First-principles data

When perovskite CaCrO$_3$ is calculated with r2SCAN+U, quasi-harmonic to first order, the orientation-averaged CLTE at 300 K calculated with r²SCAN+U is 8.8 ppm/K, the mean linear thermal expansion coefficient from 300 to 1000 K calculated with r2SCAN+U is 10.5 ppm/K, the average Grüneisen parameter at 300 K (r2SCAN+U) is 1.636 and the isochoric thermal pressure coefficient γ$_V$ at 300 K from r2SCAN with a Hubbard U correction is 4.95 MPa/K.

We ran r2SCAN+U, quasi-harmonic to first order on Sr$_9$Ni$_7$O$_{21}$ (R$\bar{3}$c, #167) and found that its orientation-averaged CLTE at 300 K calculated with r²SCAN+U is 9.3 ppm/K, its mean linear thermal expansion coefficient from 300 to 1000 K calculated with r2SCAN+U is 10.6 ppm/K, its average Grüneisen parameter at 300 K (r2SCAN+U) is 1.19 and its isochoric thermal pressure coefficient γ$_V$ at 300 K from r2SCAN with a Hubbard U correction is 3.10 MPa/K.

When tetragonal PbVO$_3$ is calculated with r2SCAN+U, quasi-harmonic to first order, the orientation-averaged CLTE at 300 K calculated with r²SCAN+U is 10.2 ppm/K, the average Grüneisen parameter at 300 K (r2SCAN+U) is 0.57, the isochoric thermal pressure coefficient γ$_V$ at 300 K from r2SCAN with a Hubbard U correction is 1.38 MPa/K, the thermal expansion coefficient along the a axis at 300 K (r2SCAN+U) is 5.6 ppm/K, the lattice thermal expansion coefficient (1/b)(db/dT) at 300 K from r2SCAN with a Hubbard U correction is 5.6 ppm/K and the coefficient of linear thermal expansion (CLTE) in the c direction at 300 K from r2SCAN with a Hubbard U correction is 19.3 ppm/K.